DFT results

* POI3 (Pmn21), +1.5% uniaxial strain along [001]: HSE06+D3 lattice constant a 11.75 Å, lattice constant b 6.136 Å, lattice constant c 5.734 Å, density 3.436 g/cm³, mean distance to the nearest neighbour 2.036 Å, shortest distance from I to its first shell of neighbours 2.410 Å